First-principles data

formula; space group; case; functional; remark; defect formation energy E^f for a mid-gap Fermi level [eV]
Li2ScIO6; R3; Sc vacancy, in equilibrium with the phases into which the crystal would decompose; r2SCAN with HSE06 band edges; -; 2.36
Al₂GeO₄F₂; Pnma, #62; S replacing F (S_F), at the defect's most favorable μ limit; r2SCAN with HSE06 band edges; further charges may be stable; 3.73
chalcopyrite silver thioaluminate; -; Mg replacing Al (Mg_Al), at the defect's most favorable μ limit; r2SCAN with HSE06 band edges; -; 0.11
DyPtSb; F-43m; N on Sb's site, in the growth that favours it most; r2SCAN with HSE06 band edges; -; 4.21
Ag₃TaS₄; P-43m, #215; Ta on the Ag site (Ta_Ag), at the defect's most favorable μ limit; r2SCAN+rVV10 with HSE06 band edges; -; 3.55
SrZr(PO₄)₂; P-1, #2; Zr self-interstitial (Zrᵢ), at the defect's most favorable μ limit; r2SCAN with HSE06 band edges; -; 3.31
NdMoO₄Br; P-1, #2; Se replacing Br (Se_Br), Wyckoff position 2i (0.24, 0.03, 0.48), at the chemical potential limit that most favours the defect; r2SCAN with HSE06 band edges; -; 1.71
CaMgP₂O₇ (calcium magnesium diphosphate); P-1, #2; O monovacancy (V_O), Wyckoff position 2i (0.37, 0.1, 0.66), at the chemical potential limit that most favours the defect; r2SCAN with HSE06 band edges; further charges may be stable; 1.49